Sn<sub>4</sub>Hf<sub>3</sub>Cu<sub>4</sub> [I-42m, no. 121] / GGA-PBEsol / calculated gap between the highest occupied and lowest unoccupied levels: 0.000 eV
PdAl [P213] / HSE (remark: doubtful: it includes the strain energy of another functional's geometry) / heat of formation: -1.09 eV/atom [expt.: PdAl (phase not stated): formation enthalpy = -185 kJ/mol]
ordered Ta<sub>0.5</sub>Nb<sub>1.5</sub>O<sub>5</sub> [Pm, no. 6] / BLYP / average volume per atom: 18.1 Å³/atom
Ta<sub>2</sub>Si [I4/mcm, no. 140] / HSE / electronic density of states near the Fermi level (within about 0.4 eV): 0.433 states/eV per atom